Simulation summary

Crystal, Symmetry, System, Functional, Remark, Result
monoclinic HfO2, -, "O vacancy, charge -1, spin 1/2, on the O site with 4 Hf at a mean 2.20 Å, about C1 symmetry, nucleus: O with 3 Hf at 2.02 to 2.10 Å, 2.08 Å from the atom with the most spin", PBEsol on HSE06 geometries, -, isotropic ¹⁷O hyperfine coupling a -1.60 MHz; axial ¹⁷O hyperfine coupling b (A∥ = a + 2b) -2.53 MHz; quadrupole coupling eQVzz/h of ¹⁷O 0.68 MHz; net spin on the atom (in its Voronoi cell) 0.045 electrons
quartz (SiO2), "P3221, trigonal", "P incorporated on the O sublattice, charge +1, spin 1, about C1 symmetry, nucleus: O with 2 Si at 1.61 to 1.62 Å, 3.25 Å from the atom with the most spin", r²SCAN on HSE06 geometries, the ground state is unsure; in a test radical the isotropic part was over 25% off the all-electron value, isotropic ¹⁷O hyperfine coupling a -6.33 MHz; axial ¹⁷O hyperfine coupling b (A∥ = a + 2b) -1.62 MHz